{"formula": "hydrogen at an interstitial site near the junction of monoclinic-phase ZrO₂(001) and amorphous SiO₂", "case": "amorphous SiO₂ layer, 1.5 Å away from interface 1, bonded to 1 oxygen when the charge is +1 and to 1 silicon when it is -1", "xc": "hybrid DFT (HSE06)", "remark": "one site in one model; its depth differs with its charge", "M_tot (spin) for charge state +1 [μB]": 0.00, "closest-neighbor bond length of the H atom, to O, charge state +1 [Å]": 0.963, "IAO atomic charge of H for the defect in charge state +1 [e]": 0.41}
{"formula": "the reactant complex of the gas-phase abstraction Ru(C6H6)(chd) + O → Ru(cyclo[CH2CHCHCHCHCH])(C6H6) + OH", "case": "triplet; chd: 1,3-cyclohexadiene", "xc": "PW6B95-D3(BJ)//ωB97X-D3(BJ) (ωB97X-V for some structures)", "remark": "not checked against measurements", "H − H(separated reactants) at 298 K [kJ/mol]": -202.3}
{"formula": "nitrogen vacancy near the Si₂N₂O/Si(001) interface", "case": "distance to interface 1 = 3.3 Å, in a-Si₂N₂O, Si coordination number 3", "xc": "HISS", "remark": "one site in one model; shallow levels aren't counted", "stable charge state at the Si VBM [e]": 1, "stable defect charge at the n-type limit of the Si gap (E_F = E_CBM) [e]": -1}
{"formula": "α-Al₂O₃", "case": "N-Mg pair (NO–MgAl), charge 0, spin 1, about C1 symmetry, nucleus: Al with 5 O at 1.83 to 1.96 Å and 1 N at 1.93 Å, 1.93 Å from the atom with the most spin", "xc": "PBEsol on HSE06 geometries", "aluminum-27 nuclear quadrupole coupling eQV_zz/h [MHz]": -4.23, "net unpaired spin inside the atomic Voronoi polyhedron [electrons]": 0.004}
{"formula": "silanol-terminated SiO₂ (α-cristobalite, (101) face) with 4.9 single ≡Si–OH sites per nm²", "case": "Si atom (in C4H13N2O3Si; bonded to O and 2 N, and to O of the surface) of the adsorbed product of the step O-SiH(NMe2)2* + O3 → O-Si(NMe2)2(OOOH)* (earlier: SiH(NMe2)3 binds at O-H and loses NMe2 as HNMe2), coverage 0.61 × 10¹⁴ cm⁻²", "xc": "r²SCAN on r²SCAN+rVV10 geometries", "remark": "the product may have lower forms", "Q_Bader of Si (ground state) [e]": 3.13, "Bader charge of Si with the core hole (hole charge included) [e]": 3.22, "screening electrons gained by the adsorbate with the core hole (Bader count, which overstates charge transfer)": 0.21}
{"formula": "wurtzite AlN", "case": "Zr-O pair (ZrAl–ON), q = +1, S = 1/2, approximate Cs symmetry", "xc": "DD-PBE0 on HSE06 geometries", "total spin population on the Al atoms [electrons]": 0.13, "total spin population on the N atoms [electrons]": 0.16, "total spin population on the O atoms [electrons]": 0.07, "total spin population on the Zr atoms [electrons]": 0.64}
{"formula": "Ru at the Σ11 (113)[1-10] symmetric tilt grain boundary in bcc Mo", "case": "one solute atom per 0.99 nm²", "xc": "RPBE", "remark": "only its sign in r2SCAN was checked against measurements", "Rice-Wang ΔW_sep per solute, most favorable free-surface site on either side of the fracture (< 0 embrittling) [eV]": 0.03}
{"formula": "regular As-As bond + H, near the Al₂O₃/In₀.₅Ga₀.₅As(001) interface, As-terminated", "case": "within In₀.₅Ga₀.₅As at 1.2 Å from interface 2, formed by Al₂O₃ and the lower In₀.₅Ga₀.₅As(001) surface terminated by arsenic", "xc": "hybrid DFT (HSE06)", "remark": "one site in one model; a lower state of another sort isn't counted; the passivant doesn't stay bonded at the defect; not checked against measurements", "E_bind(H) (relative to the isolated atom, ε_F at the VBM of In₀.₅Ga₀.₅As, positive if exothermic) [eV]": 3.00, "E_bind(H) (isolated-atom reference, exothermic positive, E_F at midgap of In₀.₅Ga₀.₅As) [eV]": 2.74, "energy cost of removing the bound H as a free atom with E_F at the conduction band edge of In₀.₅Ga₀.₅As [eV]": 2.48}
{"formula": "amorphous phase of In-Ga-Zn-O with 4:1:1 cation stoichiometry", "case": "Zn atom (bonded to 5 O; 2.55 Å from the defect) at interstitial H (charge +1; as a hydroxyl; nearest metals In at 2.5 Å, Zn at 2.5 Å, In at 2.6 Å, In at 2.8 Å and In at 3.0 Å)", "xc": "HSE06 on r²SCAN geometries", "remark": "such values missed their lab check; a learned potential made the glass; the sign means little, as η is near 1", "C_Q(⁶⁷Zn) [MHz]": 16.8}
{"formula": "amorphous In-Ga-Zn oxide (In:Ga:Zn = 1:3:6)", "case": "Ga atom (bonded to 4 O at 1.82 to 1.87 Å), defect-free, quenched sample 6", "xc": "LAK on r²SCAN geometries", "remark": "such values missed their lab check; a learned potential made the glass", "quadrupole interaction constant C_Q of the ⁷¹Ga nucleus [MHz]": 10.3}
{"formula": "CuAu-type In₀.₅Ga₀.₅As", "case": "Zn-Si pair (ZnGa–SiGa), alloy with ordered site occupancies, energetically preferred defect structure taken separately for each charge", "xc": "hybrid DFT (HSE06)", "remark": "not checked against measurements", "relaxation volume ΔV_rel of the 0 charge state [Å3]": -4.6, "rate of change of formation energy with (001) in-plane biaxial tensile strain at charge 0 [meV/%]": 15, "min ∂E_form/∂ε for uniaxial stress along tetragonal [100], tension positive, minimum taken over orientations, charge state q = 0 [meV/%]": 6, "maximum strain derivative of the defect formation energy over orientations, uniaxial tension along [100] of the tetragonal cell, charge state 0 [meV/%]": 9}
{"formula": "the reaction AlH2Cl* → AlHCl* + H* on Al-terminated Ni2Al3(10-11)", "xc": "harmonic transition-state theory on optB88-vdW//rev-vdW-DF2", "remark": "the same calculation in rev-vdW-DF2 missed its lab check on barriers", "log10 k_fwd (s⁻¹) at 200 °C": 8.1, "log10 k_fwd (s⁻¹) at 300 °C": 9.0, "log10 k_fwd (s⁻¹) at 400 °C": 9.7, "log10 of the backward rate constant in site⁻¹ s⁻¹ at 300 °C and unit coverages": 8.8, "log10 of the reaction probability per gas-surface collision at 300 °C": 0.0}
{"formula": "O-covered Ir(100) at a coverage of 27.2 O atoms/nm², starting from the clean surface", "case": "1.18 nm² surface cell", "xc": "r²SCAN+rVV10", "remark": "a rebuilt layer, which a real surface needn't reach", "⟨q_Bader⟩ before modification, surface Ir sites taking up 1 added O [e]": 0.08, "mean Bader charge of surface Ir bonded to 1 added O, after modification [e]": 0.28, "⟨d(Ir–Ir)⟩ of the intact back bonds before modification for surface Ir bonded to 1 of the added O atoms [Å]": 2.712, "mean bond distance from surface Ir carrying 1 added O to its back-bonded Ir neighbors, intact bonds, after modification [Å]": 2.711}
{"formula": "vapor-phase SiF₂ insertion into a bond of Nb(CH₃)₃Cl₂ producing Nb(SiF₂CH₃)(CH₃)₂Cl₂", "xc": "transition-state theory with Eckart tunneling on PBE0-D3(BJ)//ωB97X-D3(BJ)", "remark": "the same calculation in ωB97M-V missed its lab check on rates; overstated, as the saddle lies below the reactants; may be far slower at low pressure", "log10 of the bimolecular rate constant in cm³/(molecule·s) at 100 °C (high-pressure limit)": -12.6, "log10 of the bimolecular rate constant in cm³/(molecule·s) at 200 °C (high-pressure limit)": -12.8, "log10 of the bimolecular rate constant in cm³/(molecule·s) at 300 °C (high-pressure limit)": -12.9, "log10 of the bimolecular rate constant in cm³/(molecule·s) at 400 °C (high-pressure limit)": -13.0}
{"formula": "(111)-oriented polar orthorhombic ZrO₂ (space group Pca2_1) between short-circuited (0001)-oriented ruthenium electrodes", "case": "6 cation planes thick, hcp Ru strained to fit the film, abrupt single-domain model, polarization counted from cubic fluorite, with 1/2 F added for each outermost cation at its top interface, at the top electrode", "xc": "RPBE on r²SCAN+rVV10 geometries", "remark": "the same calculation in r2SCAN+rVV10 missed its lab check; rough, as the potential in the film isn't linear; includes any change in the interface's bonding", "electron barrier with polarization pointing away from the electrode minus that with it pointing toward the electrode [eV]": -0.24}
{"formula": "GaSb(110) clean surface", "case": "neutral Zn atom on Ga's site, 1.58 nm² surface cell", "xc": "r²SCAN+rVV10", "remark": "this method missed its lab check", "E_seg(6→surface), negative = favourable [eV]": 0.01, "segregation energy from the sixth atomic layer to the second atomic layer, negative if favourable [eV]": 0.03, "subsurface segregation energy from layer 6 to layer 3, negative if favored [eV]": 0.00, "E(layer 4) − E(layer 6) [eV]": -0.01}